Calculated properties

r²SCAN+rVV10 predicts that a gallium monoselenide(10-17) slab (P-6m2) (remark: perhaps lowered by a distortion) has a surface formation energy of 0.72 J m-2.
HSE06+D3 predicts that SiO2(NO2)(NO3) (R-3m) has a net magnetic moment μ of 0.00 μB/atom.
r²SCAN+rVV10 predicts that Sc2VTe5 (Pc) has a calculated bandgap energy of 0.34 eV.
HSE06 fit to orders gives CoFe2In3AlO10 (R3m) (transition: Néel) a Curie–Weiss temperature ΘCW from a spin-model fit to HSE06 energies of magnetic orders of -929 K.
r²SCAN+U predicts that BaSrTiF6 (P21/c) (remark: the magnetic order is undecided) has a net magnetic moment μ of 0.22 μB/atom.
r2SCAN gives MnFe6Si (Cmmm) an elastic shear modulus of 70 GPa and a Young modulus of 183 GPa.
DD-RSH-CAM with spin-orbit coupling predicts that Rb3SeS2 (Immm) has a calculated energy by which the lowest direct gap exceeds the band gap with the DD-RSH-CAM functional of 0.23 eV.
r2SCAN predicts that Ti6VFe5N2 (R-3m) has an elastic shear modulus of 111 GPa and a Young modulus of 275 GPa.
r²SCAN+rVV10 predicts that CoAlCrBSe6 (R3) has a volume of 18.6 Å³/atom.
r²SCAN+rVV10 gives Bi2Ge2S5 (Pnma) an E_f of -0.35 eV/atom.
r²SCAN+rVV10 gives Mn2TaV3Sb2Te4 (P-3m1) a volume of 22.7 Å³/atom.
r2SCAN predicts that Ba2Ca3O5 (P-3m1) has a net magnetic moment μ of 0.00 μB/atom.
r2SCAN predicts that a Zn2ScNbN4(101) slab (Pm) has a surface formation energy of 1.21 J m-2.
r2SCAN gives Y2Mn3Ni (R-3m) a bulk modulus B of 65 GPa.
r²SCAN+rVV10 predicts that Pd2Au2MoTe5 (Cmcm) has a net magnetic moment μ of 0.00 μB/atom.
r2SCAN predicts that Fe16Al4Ge3O32 (P1) has a calculated bandgap energy of 0.26 eV.